Compound; Space group; Method; Result
BaMg2Se3; Immm, No. 71; r2SCAN+rVV10 shifted to the HSE06 gap; "refractive index for 589 nm light polarised parallel to the a-axis 2.37; n (E ∥ b, λ = 589 nm) 2.44; refractive index n in the crystallographic c direction at λ = 589 nm 2.41"
CsRe3Se4Br2; P21/c, No. 14; r2SCAN+rVV10 shifted to the HSE06 gap; "n (E ∥ b, λ = 589 nm) 2.90; refractive index at 589 nm nearly normal to the ab plane 2.95; real part of the refractive index at 589 nm with the electric field 8° off the a axis 3.21"